Simulation summary

formula & space group & system & functional & remark & result \\
\hline
tetragonal Al$_3$Ta & I4/mmm & D022 structure, in tension along [001], other stresses relaxed & r2SCAN meta-GGA & - & lateral strain in the [100] direction at 1% elongation -0.2 %; lateral strain in the [100] direction at 2.5% elongation -0.4 %; lateral strain in the [100] direction at 5% elongation -0.6 %; lateral strain in the [100] direction at 7.5% elongation -0.9 %; lateral strain in the [100] direction at 10% elongation -1.1 %; lateral strain in the [100] direction at 12.5% elongation -1.2 % \\
cubic Ta & Im-3m & in tension along [110], other stresses relaxed & r2SCAN meta-GGA & past the first instability in r2SCAN & lateral strain in the [001] direction at 25% elongation -7.3 %; lateral strain in the [001] direction at 27.5% elongation -7.5 %; lateral strain in the [001] direction at 30% elongation -7.6 %; lateral strain in the [001] direction at 32.5% elongation -7.9 %; lateral strain in the [001] direction at 35% elongation -8.1 %; lateral strain in the [001] direction at 37.5% elongation -8.3 % \\
orthorhombic TiSi$_2$ & Fddd & C54 structure, axes b < a < c, in tension along [010], other stresses relaxed & r2SCAN meta-GGA & - & strain perpendicular to both the pulling direction and [100] at 15% axial extension -2.6 %; strain perpendicular to both the pulling direction and [100] at 17.5% axial extension -3.1 %; strain perpendicular to both the pulling direction and [100] at 20% axial extension -3.5 %; strain perpendicular to both the pulling direction and [100] at 22.5% axial extension -3.9 % \\
AlN & P63mc & ordered alloy with B on 1 of 6 Al sites, wurtzite structure, neutral Al5BN6 cell of symmetry P31m, in tension along [0001], other stresses relaxed & r2SCAN meta-GGA & - & strain perpendicular to both the pulling direction and [2-1-10] at 8.8% axial extension -1.2 % \\
GaAs & F-43m & ordered alloy with P substituting for 1 of 8 As atoms, neutral Ga8As7P cell of symmetry F-43m, in tension along [111], other stresses relaxed & r2SCAN meta-GGA & - & strain perpendicular to both the pulling direction and [1-10] at 15% axial extension -1.3 %; strain perpendicular to both the pulling direction and [1-10] at 17.5% axial extension -1.3 % \\
cubic InP & F-43m & in compression along [110], other stresses relaxed & r2SCAN meta-GGA & past the first instability in r2SCAN & transverse strain along [001] at 14% compressive strain 6.6 %; transverse strain along [001] at 16% compressive strain 7.3 %; transverse strain along [001] at 18% compressive strain 8.3 %; transverse strain along [001] at 19% compressive strain 8.2 %; transverse strain along [001] at 20% compressive strain 8.1 %; transverse strain along [001] at 20.5% compressive strain 7.8 % \\
hexagonal GaN & P6$_3$mc & wurtzite structure, under a constant hydrostatic tension of 2 GPa, in tension along [0001], other stresses relaxed, stress and strain counted from the hydrostatic state & r2SCAN meta-GGA & - & strain perpendicular to both the pulling direction and [2-1-10] at 1% axial extension -0.2 %; strain perpendicular to both the pulling direction and [2-1-10] at 2.5% axial extension -0.4 %; strain perpendicular to both the pulling direction and [2-1-10] at 5% axial extension -0.7 %; strain perpendicular to both the pulling direction and [2-1-10] at 7.5% axial extension -1.0 %; strain perpendicular to both the pulling direction and [2-1-10] at 10% axial extension -1.1 %; strain perpendicular to both the pulling direction and [2-1-10] at 12.5% axial extension -1.2 % \\
Ge & Fd-3m & ordered alloy with Sn substituting for 1 of 2 Ge atoms, neutral GeSn cell of symmetry F-43m, in tension along [111], other stresses relaxed & r2SCAN meta-GGA & - & strain perpendicular to both the pulling direction and [1-10] at 1% axial extension -0.2 %; strain perpendicular to both the pulling direction and [1-10] at 2.5% axial extension -0.4 %; strain perpendicular to both the pulling direction and [1-10] at 5% axial extension -0.7 %; strain perpendicular to both the pulling direction and [1-10] at 7.5% axial extension -1.0 %; strain perpendicular to both the pulling direction and [1-10] at 10% axial extension -1.3 %; strain perpendicular to both the pulling direction and [1-10] at 12.5% axial extension -1.5 % \\